Computed values

4H-silicon carbide, calcium-for-silicon substitution (Ca_{Si}), on the quasi-cubic site of Si, net spin 1 μB at charge +1 and 2 μB at charge 0 | DFT-r2SCAN (remark: the spin is unsure; may be a broken-symmetry spin state; such values missed their lab check) | Franck–Condon relaxation energy in charge state +1 after a vertical transition from charge state 0: 0.24 eV | Huang–Rhys factor in charge state +1, starting from the geometry of charge state 0: 3.7 | effective phonon energy at charge +1, +1/0 configuration coordinate: 51 meV | Franck–Condon relaxation energy in charge state 0 after a vertical transition from charge state +1: 0.20 eV | Huang–Rhys factor in charge state 0, starting from the geometry of charge state +1: 3.2 | effective phonon energy at charge 0, +1/0 configuration coordinate: 45 meV